Calculated properties

At the r2SCAN meta-GGA level, Pd at the Σ5 (210)[001] symmetric tilt grain boundary in bcc Mo (one solute atom per 0.89 nm²) (remark: not checked against measurements) shows a surface binding energy of the solute relative to a substitutional site in bulk Mo, negative for binding, at the most stable site on either fracture surface of -2.01 eV. According to r2SCAN meta-GGA, palladium segregated at the Mo(001)∥TiN(001) coincidence interface (1 solute per 0.79 nm², 8:9 surface unit cell match, twist angle 45°, TiN strain -0.7% and -0.7%) (remark: not checked against measurements; an idealized interface, with no sites tried inside the TiN) has a free-surface segregation energy of a solute from a substitutional site in bulk Mo to the TiN fracture surface (negative if bound) of 0.64 eV.